Computed values

Formula; Space group; System; Functional; Remark; Result
amorphous InGaZnO4; -; O atom (neighbours Ga at 1.86 Å (which has 5 O), Zn at 1.97 Å (4 O), Zn at 2.14 Å (5 O), In at 2.20 Å (5 O)), defect-free, quenched sample 6; HSE06 ΔSCF on r2SCAN geometries; "not checked against measurements; a learned potential made the glass"; core-level O 1s binding-energy shift (relative to its element's mean in the defect-free film) 0.03 eV
(2×2)-O/Ru(0001) (0.25 ML, hcp hollow); -; O atom (bonded to Mo, and to Ru of the surface) of intact adsorbed MoOCl4, surface coverage 0.99 nm⁻²; r2SCAN ΔSCF on r2SCAN+rVV10 geometries; "not checked against measurements; at best metastable, as a reacted form is lower"; "core-level O 1s binding-energy shift (relative to O bonded to Mo in gaseous MoOCl4, after adding the adsorbate-free surface's work function) -3.57 eV; initial-state part of the O 1s shift (relative to O bonded to Mo in gaseous MoOCl4, after adding the adsorbate-free surface's work function) -0.89 eV; final-state (screening) part of the O 1s shift (relative to O bonded to Mo in gaseous MoOCl4, after adding the adsorbate-free surface's work function) -2.68 eV"
monoclinic HfO2; P21/c; Sc on Hf's site, charge -1, atom: O with 2 Hf at 2.02 to 2.10 Å and 1 Sc at 2.06 Å, 2.1 Å from the defect; HSE06 ΔSCF on r2SCAN geometries; such values missed their lab check; "core-level O 1s binding-energy shift (relative to the same site in the perfect crystal) -0.58 eV; core-level O 1s binding-energy shift (relative to the mean over O's sites in the perfect crystal) -0.84 eV"
Al₂O₃/Ga-terminated GaAs(001); -; "O atom (bonded to 4 Al at 1.88 to 2.19 Å; 3.4 Å into the amorphous Al2O3 from the interface) in a stack"; HSE06 ΔSCF; "atoms' shifts narrowly missed their lab check; one small model of the interface"; core-level O 1s binding-energy shift (relative to the mean line inside the amorphous Al2O3) 0.01 eV